{"compound": "(110) CdMg2Se4Zn surface", "space_group": "I-42m", "method": "r²SCAN", "specific surface energy [J m-2]": 0.47}
{"compound": "Rh2Au", "space_group": "P-3m1", "system": "(0001) surface", "method": "r²SCAN", "specific surface energy [J m-2]": 1.44}